r²SCAN run on beta-Y₂Si₂O₇, silicon-site tellurium, 1 out of 6 finished: lattice parameter a = 6.945 Å, b-axis lattice constant = 9.047 Å, length of lattice vector c = 4.786 Å, ⟨d⟩ from the doped site to its 4 NNs = 1.955 Å, atomic volume change ΔΩ/Ω0 = 1.892 %
HSE06 run on NaRuBi₂O₆ (space group No. 14) (remark: not the ground state) finished: cell volume per atom = 13.7 A^3/atom
PBEsol run on (101̄0)-oriented La₃Pd₂CuAl₃ surface (space group No. 189), 18.8 Å slab finished: vacuum work function = 2.65 eV
MACE-MPA-0 (machine-learned potential) run on MgTaRh2 (space group P4/mmm), (110) surface, 6.4 Å film finished: surface energy σ = 1.70 J/m²
PET-OMat-S (machine-learned potential) run on Ti₅ZnAl₂ (space group No. 12), aluminum-site lead, 1 out of 8 finished: substitution energy E_sub = 1.33 eV
r²SCAN run on NaTaN₂ (space group No. 122), nitrogen-site silicon, 1 out of 16 finished: total magnetic moment per cell = 1 μ_B, maximum spin magnetic moment on a single atom = 0.316 μ_B
BLYP run on CaRuSn (space group P4/nmm), (100) surface, 9.0 Å film finished: vacuum work function = 3.31 eV
r²SCAN run on Sc3Co2Ga (space group P4/mmm), neutral Sc vacancy (13-fold site), 24-atom cell finished: DOS near EF (about ±0.4 eV) = 0.503 states/eV per atom, electron spin polarization in an energy window around EF = 10.17 %, maximum spin magnetic moment on a single atom = 1.294 μ_B
MS1 run on Ga₃N₂P (space group No. 146), neutral oxygen interstitial, vs. pure elements, 24 atoms/cell (remark: doubtful: it includes the strain energy of another functional's geometry) finished: formation energy = -0.59 eV
LDA run on V₂O₅ (space group No. 12), 2D form, layer count 1 finished: VBM depth below vacuum = 8.96 eV
r²SCAN+rVV10 run on (101̄1)-oriented Li₄CaSb₂ surface (space group No. 166), 7.9 Å slab (remark: doubtful: it includes the strain energy of another functional's geometry) finished: surface energy σ = 0.68 J/m²
r²SCAN run on (110)-oriented Nb₃Ru₄Al surface (space group No. 123), 8.7 Å slab finished: surface energy σ = 2.23 J/m²
PBEsol run on Ag2SnTe3 (space group Fdd2) finished: bulk modulus K = 44 GPa
r²SCAN run on Cd₃ZnS₃Se (space group No. 38), neutral sulfur vacancy defect (next to 3 Cd and 1 Zn), vs. pure elements, 32 atoms/cell finished: formation energy = 2.46 eV
r²SCAN+SOC run on (110)-oriented AgSn₄Sb₅ surface (space group No. 139), 12.0 Å slab (remark: doubtful) finished: DOS near EF (about ±0.2 eV) = 0.423 states/eV per atom
PET-MAD-S 1.6 (machine-learned potential) run on Pb4SSeTe2 (space group P2/m), neutral Pb vacancy (next to 1 S, 2 Se and 3 Te), 32-atom cell, from the pure elements finished: formation energy = 1.36 eV